DFT results

Formula	Symmetry	System	Theory	Remark	Result
MoCo3Si4	R3	neutral nitrogen at an interstitial site, 32-atom supercell	SG4	-	mean density of states in a window of roughly ±0.4 eV centred on EF 0.703 states/eV per atom
MgSc2ZrO	P2/m	selenium dopant on an oxygen site, 1 in every 6 substituted	DFT-r2SCAN	-	mean density of states in a window of roughly ±0.4 eV centred on EF 0.645 states/eV per atom
CrIr3	Pm-3m	ruthenium dopant on a chromium site, 1 in every 8 substituted	DFT (LDA)	-	mean density of states in a window of roughly ±0.4 eV centred on EF 0.869 states/eV per atom; spin polarization near the Fermi level 22.22 %; highest spin magnetic moment among all atomic sites 1.545 μB
Ni2AuCu	P4mm	-	DFT-PBEsol	-	mean density of states in a window of roughly ±0.4 eV centred on EF 1.078 states/eV per atom; spin polarization near the Fermi level -46.60 %; highest spin magnetic moment among all atomic sites 0.496 μB
CaTiSb2	R-3m	niobium dopant on a titanium site, 1 in every 7 substituted	DFT-r2SCAN	-	mean density of states in a window of roughly ±0.4 eV centred on EF 0.448 states/eV per atom
Ag5Al	P4/mmm	-	rVV10	-	mean density of states in a window of roughly ±0.4 eV centred on EF 0.283 states/eV per atom
Ca2RhIn3	P63/mmc	neutral calcium vacancy, 36-atom supercell	DFT-r2SCAN	-	mean density of states in a window of roughly ±0.4 eV centred on EF 0.513 states/eV per atom
Nb4W5Mo	P4/mmm	-	LAK	-	mean density of states in a window of roughly ±0.4 eV centred on EF 0.605 states/eV per atom
Nb2WMoSi8	Cmm2	neutral H interstitial, 36-atom cell	DFT-HSE06	-	mean density of states in a window of roughly ±0.4 eV centred on EF 0.213 states/eV per atom
BaMg2AgGa	I4mm	neutral barium vacancy, 25-atom supercell	DFT-HSE06	-	mean density of states in a window of roughly ±0.4 eV centred on EF 0.510 states/eV per atom
SnSi3C	Cm	-	vdW-DF-cx	-	mean density of states in a window of roughly ±0.4 eV centred on EF 0.164 states/eV per atom
CuMnSnSe4	Imma	neutral tin-on-manganese antisite, 28-atom supercell	GAM	-	mean density of states in a window of roughly ±0.4 eV centred on EF 0.310 states/eV per atom; spin polarization near the Fermi level 20.16 %; M_tot per cell 9.711 μB; highest spin magnetic moment among all atomic sites 4.085 μB
Zr5Pb3Te	P63/mcm	titanium dopant on a zirconium site (8-fold site), 1 in every 20 substituted	SOGGA11	-	mean density of states in a window of roughly ±0.4 eV centred on EF 0.564 states/eV per atom
Mg2Th	Fd-3m	neutral magnesium-on-thorium antisite, 24-atom supercell	MS-PBEl	-	mean density of states in a window of roughly ±0.4 eV centred on EF 0.942 states/eV per atom
C15 TiCo2	Fd-3m	Ca substituting for Ti, 1 in 8	DFT-r2SCAN	-	mean density of states in a window of roughly ±0.4 eV centred on EF 1.293 states/eV per atom
InGa2AlN2P2	P1	-	DFT-r2SCAN	-	mean density of states in a window of roughly ±0.4 eV centred on EF 0.049 states/eV per atom; mixing enthalpy with respect to Cm In3AlN2P2 and Cm Ga3AlN2P2 46.65 meV per atom
SrRh2SiGe	I4mm	neutral germanium vacancy, 25-atom supercell	r2SCAN+SOC	-	mean density of states in a window of roughly ±0.4 eV centred on EF 0.369 states/eV per atom
Cs2NaNbOF5	I4mm	neutral fluorine vacancy (next to 1 Na and 1 Nb), 30-atom supercell	DFT-HSE06	doubtful: the average over energy may be far from the value at the Fermi level itself, and can even change the other way	mean density of states in a window of roughly ±0.4 eV centred on EF 0.286 states/eV per atom
Ta8Nb2C5	P-1	manganese dopant on a tantalum site (site 1 of 4), 1 in every 16 substituted	r2SCAN+rVV10	-	mean density of states in a window of roughly ±0.4 eV centred on EF 0.302 states/eV per atom; spin polarization near the Fermi level 12.01 %; M_tot per cell 2.794 μB; highest spin magnetic moment among all atomic sites 3.124 μB
Ta4VN5	P-6m2	neutral vanadium-on-tantalum antisite (site 2 of 2), 40-atom supercell	r2SCAN+D3(BJ)	-	mean density of states in a window of roughly ±0.4 eV centred on EF 0.083 states/eV per atom
CaTi2O4	Cmcm	-	DFT-PBEsol	-	mean density of states in a window of roughly ±0.4 eV centred on EF 0.411 states/eV per atom
La2PdSi3	Fmmm	Y substituting for La (next to 4 Pd and 8 Si), 1 in 8	DFT-HSE06	-	mean density of states in a window of roughly ±0.4 eV centred on EF 0.370 states/eV per atom
Hf5TiCo4Li6	Amm2	-	OFR2	-	mean density of states in a window of roughly ±0.4 eV centred on EF 0.734 states/eV per atom
NbCoCu	Amm2	manganese dopant on a cobalt site (6-fold site), 1 in every 12 substituted	DFT-PBEsol	-	mean density of states in a window of roughly ±0.4 eV centred on EF 1.238 states/eV per atom; spin polarization near the Fermi level -0.66 %; M_tot per cell 6.045 μB; highest spin magnetic moment among all atomic sites 1.909 μB
Cu4NiSi2S7	P1	-	DFT-r2SCAN	-	mean density of states in a window of roughly ±0.4 eV centred on EF 0.236 states/eV per atom; spin polarization near the Fermi level -36.26 %; highest spin magnetic moment among all atomic sites 1.274 μB
Ba8AuAg3	R-3m	-	vdW-DF-cx	-	mean density of states in a window of roughly ±0.4 eV centred on EF 1.060 states/eV per atom
Pt3Al	I4/mcm	germanium dopant on a platinum site (site 1 of 2), 1 in every 24 substituted	r2SCAN+SOC	-	mean density of states in a window of roughly ±0.4 eV centred on EF 0.427 states/eV per atom
CsCl-type RhIn	Pm-3m	silicon dopant on an indium site, doped with 12.5% silicon	SCAN+rVV10	-	mean density of states in a window of roughly ±0.4 eV centred on EF 0.554 states/eV per atom
UOSe	P4/nmm	neutral lithium at an interstitial site, 24-atom supercell	rMS-RPBEl	-	mean density of states in a window of roughly ±0.4 eV centred on EF 1.172 states/eV per atom; spin polarization near the Fermi level 97.50 %; M_tot per cell 17 μB; highest spin magnetic moment among all atomic sites 2.149 μB
Hf3ZrSeTe7	Cm	-	r2SCAN+rVV10	-	mean density of states in a window of roughly ±0.4 eV centred on EF 0.207 states/eV per atom
SrCaAg	I4mm	-	rMS-RPBEl	-	mean density of states in a window of roughly ±0.4 eV centred on EF 0.849 states/eV per atom
rhombohedral Sb	-	-	DFT (LDA)	doubtful: the k-mesh, or the interpolation on it, may be too coarse	mean density of states in a window of roughly ±0.4 eV centred on EF 0.196 states/eV per atom